r2SCAN+rVV10 gives Nb₂MoO₇ (space group I4mm) a D_calc of 5.03 g cm⁻³, a signed distance to the hull of all other phases (positive above) of 175 meV per atom and a cohesive energy (E_coh) of 6.47 eV per atom. r2SCAN+rVV10 gives Ti₃Se₇ (space group P-1) an incompressibility of 45 GPa. HSE06 gives Li₄Tc₂ON₄ (space group Pmma) a formation energy of -0.77 eV per atom. r2SCAN gives BiNbO₄ (space group P3) an incompressibility of 16 GPa. r2SCAN gives orthorhombic YNiO₃ a formation energy of -2.52 eV per atom. r2SCAN predicts that ZnWSiN₄ (space group P2₁) has a formation energy of -0.54 eV per atom. r2SCAN+rVV10 gives NiSb2Te5 (space group P-3m1) a mean atomic volume of 28.6 Å^3/atom. r2SCAN+rVV10 gives the (110) surface of PbSn₃Te₄ (space group Pm-3m) a surface formation energy of 0.40 J/m2. r2SCAN+U+rVV10 predicts that Sn₃VO₅ (space group Pmmn) has a D_calc of 6.08 g cm⁻³ and a signed distance to the hull of all other phases (positive above) of 62 meV per atom. r2SCAN+rVV10 gives MnFeSnSe₃ (space group P-1) a formation energy of -0.52 eV per atom. r2SCAN+rVV10 gives NbPdS₃ (space group Pm) a formation energy of -0.91 eV per atom. r2SCAN+DMFT at 600 K gives Cr₃O₄ (space group I4₁/amd) (double counting: following, bands: r2scan, kelvin: 600) a magnetic-ion contribution to the states at the poorer edge of that gap of 44 %.